Computed values

At the DFT (r2SCAN) level, PbCu2O2 (I41/amd) (remark: doubtful) shows a direction-averaged hole mass mh (harmonic mean) of 1.007 mₑ.
At the DFT (r2SCAN) level, potassium hexafluoroarsenate (C2/m, no. 12) (remark: doubtful) shows a direction-averaged hole mass mh (harmonic mean) of 6.800 mₑ.
According to DFT (PBEsol), Sn3GeRuP4 (P1, no. 1) has a direction-averaged hole mass mh (harmonic mean) of 0.817 mₑ and a mixing energy relative to Ge4RuP4 and Sn4RuP4 in the P1 structure of 21.87 meV atom⁻¹.
At the DFT (PBEsol) level, strontium tin sulfide (SrSnS2) (P2_1/m, no. 11) shows a direction-averaged hole mass mh (harmonic mean) of 0.181 mₑ, a VRH shear modulus G of 24.35 GPa, a Hill-averaged Young's modulus of 62.18 GPa, a νH of 0.277 and a polycrystalline longitudinal sound velocity of 4.242 km/s.
According to DFT (r2SCAN), GaAl2PSb2 (Imm2, no. 44) has a direction-averaged hole mass mh (harmonic mean) of 0.195 mₑ, a VRH shear modulus G of 38.16 GPa, a Hill-averaged Young's modulus of 95.28 GPa, a νH of 0.248, a polycrystalline longitudinal sound velocity of 5.190 km/s and a vt (polycrystal) of 3.003 km/s.
According to hybrid DFT (HSE06), barium magnesium oxide (BaMgO2) (P4/nmm, no. 129) (remark: doubtful) has a direction-averaged hole mass mh (harmonic mean) of 1.375 mₑ.
According to r2SCAN+D3(BJ), magnesium cadmium zinc oxide (MgCd2Zn3O6) (P31m, no. 157) has a direction-averaged hole mass mh (harmonic mean) of 0.613 mₑ.
At the hybrid DFT (HSE06) level, Rb2InBiI6 (R3) shows a direction-averaged hole mass mh (harmonic mean) of 0.190 mₑ.
At the DFT (PBEsol) level, BaSr2CaSb2O (I4mm, no. 107) shows a direction-averaged hole mass mh (harmonic mean) of 0.236 mₑ, a VRH shear modulus G of 23.71 GPa, a Hill-averaged Young's modulus of 58.89 GPa, a single-crystal elastic constant C11 of 82.92 GPa, a single-crystal elastic constant C12 of 22.67 GPa and a single-crystal elastic constant C13 of 22.32 GPa.
At the DFT (r2SCAN) level, Ca5MgTe4S2 (C2/m) shows a direction-averaged hole mass mh (harmonic mean) of 0.387 mₑ.
At the HSEsol level, strontium scandium bismuth oxide (Sr2ScBiO6) (R-3, no. 148) (remark: doubtful) shows a direction-averaged hole mass mh (harmonic mean) of 1.139 mₑ.
According to HISS, VNICl3 (P-1) (remark: doubtful) has a direction-averaged hole mass mh (harmonic mean) of 1.577 mₑ.
According to DFT (LDA), Cs2GeI4 (I4/mmm) has a direction-averaged hole mass mh (harmonic mean) of 0.155 mₑ.
At the DFT (PBEsol) level, Hf3ZrSe8 (P1) shows a direction-averaged hole mass mh (harmonic mean) of 0.251 mₑ and a mixing energy relative to ZrSe2 and HfSe2 in the Pca21 structure of -0.081 meV atom⁻¹.
At the DFT (PBEsol) level, Cu3VS2Se2 (Cmm2) shows a direction-averaged hole mass mh (harmonic mean) of 0.576 mₑ.
According to DFT (PBEsol), Rb3RhCl5F (Cm, no. 8) (remark: doubtful) has a direction-averaged hole mass mh (harmonic mean) of 5.111 mₑ.
At the hybrid DFT (HSE06) level, MgHg3STe3 (Amm2, no. 38) shows a direction-averaged hole mass mh (harmonic mean) of 0.123 mₑ.
According to DFT (r2SCAN), a two-dimensional structure of ordered Zr0.5Ti0.5S2 (P2/m, no. 10) (2L) has a direction-averaged hole mass mh (harmonic mean) of 0.221 mₑ.
According to rVV10, Sc2Sb2SeS5 (Pm, no. 6) has a direction-averaged hole mass mh (harmonic mean) of 0.632 mₑ, a VRH shear modulus G of 17.55 GPa, a Hill-averaged Young's modulus of 45.47 GPa, a frequency of the highest optical mode at Γ in the computed cell of 299.6 cm^-1, a mixing energy relative to ScSbSe3 and ScSbS3 in the P21/m structure of -0.310 meV atom⁻¹ and a νH of 0.295.
At the DFT (r2SCAN) level, rubidium magnesium rhodium chloride (RbMgRhCl6) (P312, no. 149) (remark: doubtful) shows a direction-averaged hole mass mh (harmonic mean) of 4.944 mₑ.
According to rVV10, a sheet of ZrSnSe4 (Cmc21) (3 layers) has a direction-averaged hole mass mh (harmonic mean) of 0.402 mₑ.
According to LDA+U, indium niobium vanadium oxide (In2NbVO8) (I-4, no. 82) has a direction-averaged hole mass mh (harmonic mean) of 1.928 mₑ.
At the DFT (PBEsol) level, titanium platinum gallium antimonide (Ti2Pt2GaSb) (I-42d, no. 122) shows a direction-averaged hole mass mh (harmonic mean) of 0.827 mₑ, a VRH shear modulus G of 58.99 GPa, a Hill-averaged Young's modulus of 156.8 GPa, a single-crystal elastic constant C11 of 211.4 GPa and a single-crystal elastic constant C12 of 125.7 GPa.
At the r2SCAN+D3(BJ) level, Ga2Al2NP3 (R3m, no. 160) shows a direction-averaged hole mass mh (harmonic mean) of 0.289 mₑ.
At the r2SCAN+D3(BJ) level, SbSeO (C2, no. 5) shows a direction-averaged hole mass mh (harmonic mean) of 0.658 mₑ, a VRH shear modulus G of 12.95 GPa, a Hill-averaged Young's modulus of 32.30 GPa and a νH of 0.247.
According to DFT (r2SCAN), Rb2PdBr2ClI (Amm2, no. 38) (remark: doubtful) has a direction-averaged hole mass mh (harmonic mean) of 2.455 mₑ.
At the DFT (PBEsol) level, sodium scandium diphosphate (C2, no. 5) shows a direction-averaged hole mass mh (harmonic mean) of 2.817 mₑ.
At the DFT (LDA) level, hafnium platinum nickel silicide (Hf2PtNiSi2) (R3m, no. 160) shows a direction-averaged hole mass mh (harmonic mean) of 0.716 mₑ.
At the DFT (r2SCAN) level, magnesium zinc selenide (MgZn2Se3) (I-4m2, no. 119) shows a direction-averaged hole mass mh (harmonic mean) of 0.371 mₑ.
According to mTASK, Al2Ga4NP3As2 (Pm, no. 6) has a direction-averaged hole mass mh (harmonic mean) of 0.224 mₑ.
At the DFT (r2SCAN) level, cadmium nitride (CdN6) (C2, no. 5) shows a direction-averaged hole mass mh (harmonic mean) of 2.270 mₑ.
According to DFT (r2SCAN), Cs4TeSSe4 (Cm) has a direction-averaged hole mass mh (harmonic mean) of 2.574 mₑ.